Calculated properties

Crystal & Theory & Dipole moment μ [D] & ε_HOMO [eV] & Calculated E_gap (HOMO-LUMO) [eV] & Zero-point vibrational correction [kJ/mol] & Standard absolute molar entropy, 298 K [J/(mol K)] & Calculated harmonic wavenumber of the strongest IR absorption band [1/cm] \\
\hline
gaseous Ge(NiPr2)4 & PBE0-D3(BJ) & 0.31 & -5.63 & 5.37 & 2062.5 & 915 & 1260 \\